Simulation summary

formula; symmetry; system; theory; lattice thermal conductivity [W/m-K]; isotopically pure κph [W/m-K]; polycrystalline lattice thermal conductivity (100 nm grain size) [W/m-K]; thermal diffusivity of the lattice [mm²/s]; CV/V [MJ/(m³ K)]; anharmonic linewidth/frequency (heat-capacity-weighted, %)
tetragonal AgZn2AlS4; I-42m, no. 121; T/K = 300; r2SCAN meta-GGA; 4.3; 4.4; 2.2; 2.4; 1.81; 2.0